| Crystal | System | Functional | Remark | Result |
|---|---|---|---|---|
| baddeleyite-type hafnium oxide | Li_Hf, μ_tot(q = -2) = 1 μB, μ_tot(q = -3) = 0 μB | HISS | one charge is never the lowest (negative U); the host also self-traps holes; from an extrapolated curve; such barriers missed their lab check, and real ones can be far lower | classical hole trapping barrier from configuration-coordinate potential energy curves, defect charge -3 before capture 0.05 eV |
| ZrO2:Ge (polar orthorhombic, Pca2_1) with Ge on 3.12% of cation sites and 3.12% of O sites vacant, the vacancies uncompensated | unstressed, one Zr31GeO62 SQS, uniform polarization inversion, SA-type oxygen displacement across the cation planes, Pbcm structure on the path | HSE06 on r2SCAN+rVV10 geometries | not checked against measurements | activation barrier for ferroelectric switching 155.9 meV per formula unit |
| the gas-phase dissociative ionization e⁻ + AlBr3(thf) → AlBr3 + THF⁺ + 2 e⁻ | thf: tetrahydrofuran | PBE0-D3(BJ)//ωB97X-D3(BJ) | not checked against measurements | thermochemical threshold at 0 K 10.57 eV |
| one added water molecule (whole or as two hydroxyls) in amorphous Ga-Zn oxide (Ga:Zn = 5:1) | at a site beside a void where it rests at charge 0 as two hydroxyls, with O bonded to Ga at 1.91 Å, Zn at 2.08 Å, and O bonded to Ga at 1.95 Å, Zn at 2.08 Å, Ga at 2.09 Å, Fermi level at the conduction band minimum, against water vapour | HSE06 (relaxed in HSE06) | a learned potential made the glass; not checked against measurements, and a related check on crystals missed; without dispersion; one site in one model | defect formation energy E^f[X^q] for q = 0 -0.46 eV |